Computed values

With HSE06, we obtain for Au3In2Sn (space group #155) a density of states within about 0.2 eV of the Fermi energy of 0.349 states/eV per atom. With r²SCAN, we obtain for TaZrC2 (space group #174) a mean atomic volume of 13.5 Å³ per atom. Calculations on MgPt2Zn (space group #123) with MS2 yield a calculated electronic band gap of 0.00 eV. Calculations on TaPd (space group #129) (-1.6% uniaxial strain along [100]) with r²SCAN yield a density of states within about 0.2 eV of the Fermi energy of 0.518 states/eV per atom, a Fermi-surface average of v_F of 4.695 10⁵ m/s, a strain-induced change in total energy of 1.437 meV atom⁻¹ and a tension-positive uniaxial stress of -1.815 GPa. With MS1, we obtain for NbRu2Al (space group Fm-3m) (+1.5% uniaxial strain along [111]) a density of states within about 0.2 eV of the Fermi energy of 0.038 states/eV per atom, a strain-induced change in total energy of 3.285 meV atom⁻¹ and a tension-positive uniaxial stress of 5.001 GPa. With MACE-MPA-0 (machine-learned potential), we obtain for TaVNi2Al2 (space group #115) an enthalpy of formation of -0.16 eV atom⁻¹. Calculations on HgZn3S2Se2 (space group #6) (+3% uniaxial strain along [100]) with r²SCAN (remark: without LO-TO splitting) yield a highest optical phonon frequency at Γ of 312 cm-1. Calculations on Ga5AlPBi5 (space group #156) with PBEsol yield an enthalpy of formation of 0.07 eV atom⁻¹. Calculations on MgPt (space group P4/mmm) with HSE06 yield a mean atomic volume of 15.5 Å³ per atom. Calculations on Mg2CdZn3S6 (space group #156) with PBEsol yield a calculated E_g (direct) of 0.801 eV. With HSE06, we obtain for NbNi5 (space group #216) a calculated electronic band gap of 0.00 eV. Calculations on TaV3Rh4 (space group I4/mmm) with LDA (remark: doubtful: it includes the strain energy of another functional's geometry) yield an enthalpy of formation of -0.37 eV atom⁻¹.